Within r²SCAN+rVV10, WS2/ZrSe3 bilayer is found to have a binding energy of 17.1 meV/Å², a spacing of 3.47 Å and an interface dipole of 0.0712 eV.

Within r²SCAN+rVV10, W0.5Mo0.5Te2/PtSSe bilayer is found to have a binding energy of 15.8 meV/Å², a spacing of 3.69 Å and an interface dipole of -0.0592 eV.

CF on BiOI was studied in r²SCAN+rVV10, where its binding energy equals 11.6 meV/Å², its spacing equals 3.21 Å and its interface dipole equals -0.0745 eV.

BiTeI on Cu2WS4 was studied in r²SCAN+rVV10, where its binding energy equals 10.6 meV/Å², its spacing equals 3.45 Å and its interface dipole equals -0.0275 eV.

Within r²SCAN+rVV10, CaI2/ZrS3 bilayer is found to have a binding energy of 10.9 meV/Å², a spacing of 3.62 Å and an interface dipole of -0.0302 eV.

Within r²SCAN+rVV10, MoTeS/PdS2 bilayer is found to have a binding energy of 16.9 meV/Å², a spacing of 3.20 Å and an interface dipole of 0.123 eV.

Mo0.75W0.25S2 on PtSTe was studied in r²SCAN+rVV10, where its binding energy equals 16.2 meV/Å², its spacing equals 3.65 Å and its interface dipole equals 0.131 eV.

phosphorene/PtS2 bilayer was studied in r²SCAN+rVV10, where its binding energy equals 17.6 meV/Å², its spacing equals 3.35 Å and its interface dipole equals -0.0998 eV.

Within r²SCAN+rVV10, Mg(OH)2 on GaS is found to have a binding energy of 12.7 meV/Å², a spacing of 2.46 Å and an interface dipole of -0.0898 eV.

PtS2/PtSeS bilayer was studied in r²SCAN+rVV10, where its binding energy equals 14.9 meV/Å², its spacing equals 3.31 Å and its interface dipole equals -0.0274 eV.

phosphorene on SnSe2 was studied in r²SCAN+rVV10 (remark: unreliable, as it has next to no gap), where its binding energy equals 16.2 meV/Å², its spacing equals 3.43 Å and its interface dipole equals -0.107 eV.

HfSSe/MoTeSe bilayer was studied in r²SCAN+rVV10, where its binding energy equals 15.7 meV/Å², its spacing equals 3.48 Å and its interface dipole equals 0.0343 eV.

GaS/SbI3 bilayer was studied in r²SCAN+rVV10, where its binding energy equals 10.5 meV/Å², its spacing equals 3.62 Å and its interface dipole equals 0.00399 eV.

PbO/phosphorene bilayer was studied in r²SCAN+rVV10, where its binding energy equals 14.8 meV/Å², its spacing equals 3.58 Å and its interface dipole equals -0.305 eV.

YOI on WTeS was studied in r²SCAN+rVV10, where its binding energy equals 13.6 meV/Å², its spacing equals 3.65 Å and its interface dipole equals -0.105 eV.

Within r²SCAN+rVV10, HfSe2/PtSeTe bilayer (remark: unreliable, as it has next to no gap) is found to have a binding energy of 14.3 meV/Å², a spacing of 3.63 Å and an interface dipole of 0.147 eV.